DFT results

r2SCAN meta-GGA run on orthorhombic Sr3Pt3Sn (Cmcm) finished: resistivity times mean free path along worst axis = 47.2 ×10⁻¹⁶ Ω m²
r2SCAN+rVV10 run on monoclinic Bi3Se2S2 (C2/m) finished: elastic constant (C46) = -0.4 GPa
r2SCAN meta-GGA run on tetragonal Ti2CrAu (P4/mmm) finished: interband ε2 (0.5 eV) = 52, interband ε2 (0.75 eV) = 32, interband ε2 (1 eV) = 24, interband ε2 (1.25 eV) = 24, interband ε2 (1.5 eV) = 22, interband ε2 (2 eV) = 20
r2SCAN+U run on monoclinic KCu4(AsO4)3 (C2/c) finished: net magnetic moment = 0.0 μB per atom
r2SCAN+rVV10 run on C12H14Cl4N4O2Pt (P-1) finished: electron density of states mass = 5.4 m_e, effective density of conduction states at 300 K = 3.2e+20 per cm³, distance to the next conduction band = 0.14 eV, hole mass = 35 m_e, hole density of states mass = 19 m_e, effective density of valence states at 300 K = 2.1e+21 per cm³
r2SCAN+rVV10 run on Zr4PTe4 (C2/m) finished: absorption of a small sphere in water (400 to 700 nm) = 15 μm²/μm³, absorption of a small sphere in water (700 to 1350 nm) = 3.4 μm²/μm³
r2SCAN meta-GGA run on Cr3AlC (Pm-3m) finished: formation energy = 0.0 eV per atom
r2SCAN meta-GGA run on monoclinic Sr2PdRhO6 (C2/m) finished: bulk over shear modulus = 2.91, longitudinal sound speed = 6.04 km/s, transverse sound speed = 2.93 km/s, mean sound speed = 3.29 km/s, Debye temperature = 425 K, minimum lattice thermal conductivity = 1.2 W/(m K)